DFT results

When the Al-S pair (AlC–SC) in carbon in Fd3̄m (charge 0, spin 1/2, about Cs symmetry) is calculated with HSE06, the total net spin on aluminum atoms is 0.00 electrons, the total net spin on carbon atoms is 0.68 electrons and the total net spin on sulfur atoms is 0.32 electrons.
We ran PBEsol on HSE06 geometries on the Ga-Si pair (GaAl–SiAl) in θ-alumina (charge 0, spin 1/2, on the Al site with 4 O at a mean 1.77 Å and the Al site with 4 O at a mean 1.77 Å, about C1 symmetry) (remark: this charge is never the stable one) and found that its total net spin on aluminum atoms is 0.08 electrons, its total net spin on gallium atoms is 0.22 electrons, its total net spin on oxygen atoms is 0.48 electrons and its total net spin on silicon atoms is 0.22 electrons.
We ran PBEsol on HSE06 geometries on the Al-W pair (AlZr–WHf) in ordered Hf₀.₅Zr₀.₅O₂ in Pc (polar orthorhombic phase, Hf and Zr in alternate (001) planes, charge -1, spin 1, about C1 symmetry) and found that its total net spin on aluminum atoms is 0.01 electrons, its total net spin on hafnium atoms is 0.05 electrons, its total net spin on oxygen atoms is 0.47 electrons, its total net spin on tungsten atoms is 1.39 electrons and its total net spin on zirconium atoms is 0.09 electrons.
We ran DD-PBE0 on HSE06 geometries on C on N's site next to C on N's site in wurtzite AlN in P63mc (charge +1, spin 1/2, about Cs symmetry) (remark: this charge is never the stable one) and found that its total net spin on aluminum atoms is 0.22 electrons, its total net spin on carbon atoms is 0.64 electrons and its total net spin on nitrogen atoms is 0.14 electrons.
When Al on Hf's site next to Ta on Hf's site in monoclinic HfO2 in P21/c (charge +1, spin 1/2, about C1 symmetry) is calculated with PBEsol on HSE06 geometries (remark: a lower, rearranged state exists), the total net spin on aluminum atoms is -0.01 electrons, the total net spin on hafnium atoms is -0.03 electrons, the total net spin on oxygen atoms is 1.04 electrons and the total net spin on tantalum atoms is 0.00 electrons.